r²SCAN ΔSCF on r²SCAN+rVV10 geometries run on bare In0.5Ga0.5As(110), surface Ga atom (bonded to 3 As, and to O of the adsorbate; 2.6 Å below the adsorbate-free surface's top heavy atom) beside intact adsorbed O2, coverage 0.69 per nm² (remark: its lab check passed, but had no case like this; the alloy is an ordered stand-in; a bond of the surface opens) finished: gallium 2p3/2 core-electron binding energy shift (ΔCEBE) from the same level in the substrate = 0.12 eV, initial-state Ga 2p3/2 chemical shift referenced to the substrate signal = -0.13 eV, final-state (screening) contribution to the Ga 2p3/2 binding energy shift from the substrate line = 0.25 eV
r²SCAN+rVV10 run on one Br atom on free-standing graphene with a single C vacancy whose 3 rim atoms are replaced by N, at the top of the permeation barrier (remark: bonds of the sheet break open) finished: distance d from the membrane midplane = 0.89 Å, partial charge on Br (Bader) = 0.70 e, μ_Br (PAW sphere) = 0.00 μ_B, nearest-neighbor distance from guest Br to sheet C = 1.83 Å, nearest-neighbor distance from guest Br to sheet N = 1.84 Å, maximum displacement d_max of any atom in the sheet = 1.22 Å